First-principles data

- ordered Mg₀.₂₅Cd₀.₂₅Zn₀.₅O (space group I4̄), As-on-O substitution, substituted fraction x = 1/16: r2SCAN+D3(BJ)-ATM (remark: doubtful) total spin magnetic moment of the cell 0.333 μB, maximum local spin moment 0.112 μB